DFT-PBEsol gives Al substituting for Ni at the asymmetric 35.4° grain boundary (1 -4 1)/(-11 -4 5) (Σ27) in CsCl-type NiAl (lowest arrangement found, 3.83 antisite atoms per nm²) (remark: not checked against measurements) an average segregation energy per antisite atom relative to a substitutional site in bulk NiAl (negative if bound) of -1.45 eV. ωB97X-D3(BJ) predicts that gaseous VO(OH)⁻ (quartet, anion of: hydroxooxovanadium) has a zero point energy (ZPE) of 0.390 eV. PBEsol on HSE06 geometries gives the Ge$_{Al}$–V$_{Al}$ pair in sapphire (aluminum(III) oxide) (charge +1, spin 3/2, about C3 symmetry, nucleus: Al with 6 O at 1.85 to 1.97 Å, 4.0 Å from the atom with the most spin, mean of 3 alike) (remark: a state with opposed spins is lower; the ground state is unsure; the isotropic part lacks core polarization) a ²⁷Al isotropic hyperfine coupling constant of 1.27 MHz and a ²⁷Al anisotropic hyperfine constant b (A∥ = a + 2b) of 0.74 MHz. DFT-PBEsol predicts that substitutional S on Si sites at the WSi$_{2}$(110)/TaN(0001) interface (tetragonal WSi$_{2}$, Ta-terminated WC-type TaN) (areal solute density 1/0.71 nm⁻², commensurate 4:9 surface cells, θ = 0.2°, ε(TaN) = 3.1%, 2.3%) (remark: the same calculation in r2SCAN missed its lab check; an idealized interface, with no sites tried inside the TaN; the conductor would break within itself first) has a ΔW$_{sep}$ per solute atom (Rice-Wang), solute on the TaN fracture surface, negative for embrittlement of -3.07 eV.